First-principles data

Calculations on W_Hf near the a-HfO₂/monolayer WSe₂ interface (within a-HfO₂, 1.8 Å beyond interface 1, first shell of 5 O) with TASK (remark: one site in one model; one charge is only metastable; includes a wider rearrangement of the stack; not converged with the cell's size; the same calculation in HSE06 missed its lab check) yield a transition level above valence band of monolayer WSe2 (0/-1) of 1.82 eV, a transition level above valence band of monolayer WSe2 (0/-2) of 1.85 eV and a transition level above valence band of monolayer WSe2 (-1/-2) of 1.87 eV.
Calculations on an O atom (bonded to 4 In; 3.27 Å from the defect) at an O vacancy with one H 4.4 Å away (charge -1; as H on metal; the missing O was bonded to 2 In and 2 Zn; the metals nearest to the vacant site are In at 1.8 Å, In at 2.0 Å, Zn at 2.2 Å, Zn at 3.2 Å and In at 3.5 Å) in In-Zn-O in the amorphous phase (In:Zn at. ratio 2:1) with r2SCAN (remark: such values missed their lab check; a learned potential made the glass; the structure isn't a minimum in HSE06; it may ionize in a larger cell; metals trap two of the electrons, and in HSE06 such forms are almost never as stable as charge +1) yield a quadrupole coupling C_Q of ¹⁷O of 1.54 MHz and a field-gradient asymmetry η of 0.10.
With PBEsol, we obtain for adsorbed atomic H on the (110) surface of NiAl (space group Pm-3m) (unreconstructed, with the step along [1-11], on the vicinal (5 4 -1) surface with terraces 10.5 Å wide, one H per 9.9 Å of step, with H at the step, bonded to 1 Ni of the step's edge and 1 Ni of the step's foot) a height above the unrelaxed step edge of -0.32 Å, an offset from the unrelaxed step edge towards the lower terrace of 1.16 Å and a shortest H-Ni distance of 1.66 Å.
With HSE06 on r2SCAN geometries, we obtain for a metal with a share of the trapped electrons at an O vacancy (charge 0) in a-InGaZnO (In:Ga:Zn = 1:3:6) (remark: such values missed their lab check, which had only other elements; a learned potential made the glass; some sites may ionize in a larger cell) a size of the quadrupole coupling C_Q of ¹¹⁵In (mean over 5 sites where that is In) of 287 MHz, a size of the quadrupole coupling C_Q of ¹¹⁵In (lowest of 5 sites where that is In) of 194 MHz, a size of the quadrupole coupling C_Q of ¹¹⁵In (highest of 5 sites where that is In) of 361 MHz and a scatter (1σ) of the size of the quadrupole coupling C_Q of ¹¹⁵In (over 5 sites where that is In) of 67 MHz.
With r2SCAN, we obtain for a Ga atom (bonded to 4 O; 2.37 Å from the defect) at an O vacancy (charge 0; the missing O was bonded to 2 Ga and 1 Zn; nearest metals Zn at 1.5 Å, Ga at 1.9 Å, Ga at 2.4 Å, Zn at 3.2 Å and Zn at 3.4 Å) in Ga-Zn-O in the amorphous phase (Ga:Zn at. ratio 1:2) (remark: such values missed their lab check; a learned potential made the glass) a quadrupole coupling C_Q of ⁷¹Ga of 19.9 MHz and a field-gradient asymmetry η of 0.48.
With LAK on r2SCAN geometries, we obtain for Si (Fd-3m) with Zn on 3.12% of the Si sites (1.5×10²¹ cm⁻³) (periodic array of neutral dopants, at the undoped r2SCAN lattice, no spin-orbit coupling) (remark: the same calculation in HSE06 missed its lab check) a calculated change in the band gap on doping (between the host-like band edges) of -0.311 eV.
Calculations on an In atom (bonded to 5 O at 2.04 to 2.33 Å) in a-InGaZnO (In:Ga:Zn = 3:2:1) (pristine, quenched model 8) with r2SCAN with semicore states (remark: such values missed their lab check, which had only other elements; a learned potential made the glass) yield a quadrupole coupling C_Q of ¹¹⁵In of -362 MHz.
Calculations on V_O + H near the interface of a-HfO₂ on a-Al₂O₃ (5.5 angstroms inside the HfO₂ (amorphous) from interface 1) with HSE06 (remark: one site in one model; shallow levels aren't counted; the passivant doesn't stay bonded at the defect; includes a wider rearrangement of the stack) yield a stable charge with the Fermi level at the VBM of amorphous HfO2 of 3 e and a stable charge with the Fermi level at the CBM of amorphous HfO2 of 1 e.
Calculations on Y on La's site next to Zr on La's site in hexagonal La2O3 (space group P-3m1) (charge 0, spin 1/2, about Cs symmetry, nucleus: La with 7 O at 2.39 to 2.79 Å, 3.5 Å from the atom with the most spin, mean of 2 alike) with r2SCAN on HSE06 geometries (remark: this charge is never the stable one) yield a net spin on the atom (in its Voronoi cell) of 0.071 electrons.
Calculations on Al(CH₃)₃(ads) on Rh(111) with an initial acetylacetonate coverage of 1.9 per nm² (1.57 nm² cell, acac: acetylacetonate) with rev-vdW-DF2 (remark: this method missed its lab check on clean surfaces; an adsorbed state may be short-lived) yield an adsorption energy (negative if bound) of -1.95 eV.
With transition-state theory on HSE06//r2SCAN+rVV10 with r2SCAN+rVV10's prefactor, we obtain for a single Rh atom adsorbed on monolayer 1T-PtS₂ (remark: the same calculation in r2SCAN+rVV10 missed its lab check on barriers) a rate per path of hopping in the easiest direction (25 °C) of 4.8e+09 s⁻¹, a rate per path of hopping in the easiest direction (100 °C) of 1.9e+10 s⁻¹, a rate per path of hopping in the easiest direction (250 °C) of 9.5e+10 s⁻¹ and a rate per path of hopping in the easiest direction (400 °C) of 2.3e+11 s⁻¹.
With ωB97M-V/SMD//B3LYP-D4, we obtain for Si-O bond breaking by OH⁻(aq) in SiO₂ modeled as a Si(OH)F₂-OSiH₃ cluster (6 additional explicit water molecules, 1 M etchant, associative mechanism) (remark: this method missed its lab check) an electronic energy of the reactant complex relative to the separated reactants of -103.4 kJ/mol, an electronic energy of the first transition state relative to the separated reactants (Si-O forms) of -68.3 kJ/mol, an electronic energy of the first intermediate relative to the separated reactants (adduct) of -67.2 kJ/mol, an electronic energy of the second transition state relative to the separated reactants (3 H transfers) of -44.8 kJ/mol, an electronic energy of the second intermediate relative to the separated reactants (adduct) of -138.3 kJ/mol and an electronic energy of the third transition state relative to the separated reactants (Si-O breaks) of -70.2 kJ/mol.
With r2SCAN, we obtain for substitutionally Si-doped Zn₂SnO₄ (P₄₁₂₂) (6.25% of Zn sites, 1.5×10²¹ cm⁻³) (neutral impurity under periodic boundary conditions, site surrounded by 4 O, site-symmetry group 2, cell held at the undoped r2SCAN lattice, without spin-orbit coupling) (remark: the same calculation in HSE06 missed its lab check; another form is close in energy, and other methods may prefer it) a Fermi level above the valence band edge of 3.745 eV, a rise of the absorption edge of 1.739 eV, an optical effective mass of the electrons of 0.618 m_e and a unscreened plasma energy of 2.62 eV.
With HSE06, we obtain for the Ge_Zr-Sr_Zr associate in m-ZrO₂ (most stable geometry for each charge state) (remark: the pair may not be bound; not checked against measurements) a lowest principal value of the elastic dipole (positive if it expands the crystal) (charge -4, Fermi level at the valence band top) of 17.2 eV, a middle principal value of the elastic dipole (positive if it expands the crystal) (charge -4, Fermi level at the valence band top) of 30.3 eV and a highest principal value of the elastic dipole (positive if it expands the crystal) (charge -4, Fermi level at the valence band top) of 43.3 eV.
With r2SCAN, we obtain for an O atom (bonded to 3 Ga; 2.73 Å from the defect) (the higher in coupling of 2 such) at an O vacancy with one H 2.9 Å away (charge -1; as H on metal; the missing O was bonded to 3 Ga; the metals nearest to the vacant site are Ga at 1.5 Å, Ga at 1.6 Å, Ga at 2.1 Å, Ga at 3.1 Å and Ga at 3.5 Å) in Ga-Zn-O in the amorphous phase (Ga:Zn at. ratio 5:1) (remark: such values missed their lab check; a learned potential made the glass; metals trap two of the electrons) a quadrupole coupling C_Q of ¹⁷O of 5.75 MHz and a field-gradient asymmetry η of 0.27.
Calculations on V_O near the amorphous-Al₂O₃/ZnO(11-20) interface (within a-Al₂O₃, 4.2 Å beyond interface 2, first shell of 3 Al) with r2SCAN (remark: one site in one model; one charge is only metastable; the same calculation in HSE06 missed its lab check) yield a transition level above valence band of ZnO (+1/0) of 1.77 eV.
Calculations on an ordered monolayer of the amine C8H19N (R-NH2 → RNH2*, R = octyl) on clean Pt(111) (surface density 3.75 molecules per nm², 1 in each cell) with optB88-vdW on rev-vdW-DF2 geometries (remark: this kind of calculation missed its lab check; such changes were mostly too negative; noisy by about 0.05 eV) yield a change in work function on coating of -3.15 eV.
Calculations on the S_O-Ti_Hf associate in monoclinic HfO₂ (space group P2₁/c, no. 14) (charge +4, at a 3-fold site of O, C1 symmetry, local vibrational mode: the highest of 2, mainly a stretch of O-S) with PBEsol at r2SCAN's lattice (remark: its lab check passed, but had no case like this) yield a harmonic wavenumber of 900 cm-1.
With RPBE-D3(0) on r2SCAN+rVV10 geometries, we obtain for one Ne atom on free-standing monolayer 1H-WS2 with a vacancy of one W and three of its S neighbours (cut from the upper face) (remark: r2SCAN+rVV10 missed its lab check on the few such cases measured; the defect has reconstructed, with an atom moved to another site) an adsorption energy (in its physisorption well on the upper side, negative if bound) of -0.058 eV and an adsorption energy (in its physisorption well on the way out below, negative if bound) of -0.062 eV.
With RPBE, we obtain for an isolated Ni adatom at the B-type step (triangular microfacet) on Ir(111) an energy at the step's foot relative to the terrace of -0.591 eV.
With DD-r2SCAN, we obtain for Ge on Si's site next to interstitial Fe in diamond cubic Si (space group Fd-3m) (net spin 3 μB at charge +1 and 2 μB at charge 0) (remark: the pair isn't bound at some charges; from an extrapolated curve; such barriers missed their lab check, and real ones can be far lower) a classical capture barrier from the configuration-coordinate curves (electron capture at charge +1) of 0.84 eV and a classical capture barrier from the configuration-coordinate curves (hole capture at charge 0) of 0.56 eV.
Calculations on Cr/Au(100) (single adatom) with r2SCAN+rVV10 yield a distance to the nearest Au atom (at the easiest hop's saddle) of 2.57 Å, a height above the clean surface's outermost atom (at the easiest hop's saddle) of 1.98 Å, a Bader charge (at the easiest hop's saddle) of 0.72 e and a magnitude of its Hirshfeld spin moment (at the easiest hop's saddle) of 4.63 μB.
With rev-vdW-DF2, we obtain for the reaction MoCp2* → Mo(cyclo[CCHCHCHCH])(Cp)* + H* on Si-terminated Mo5Si3(110) (remark: this method missed its lab check) an activation barrier from the adsorbed reactant of 0.30 eV.
Calculations on the reaction H2* → 2 H* on Si-terminated tetragonal WSi2(112) precovered with 4.8 CH per nm² (1.24 nm² cell) with RPBE//rev-vdW-DF2 (remark: the surface itself rearranges; it binds differently on the clean surface) yield an energy of the transition state less that on the clean surface, both relative to the gas of 0.04 eV.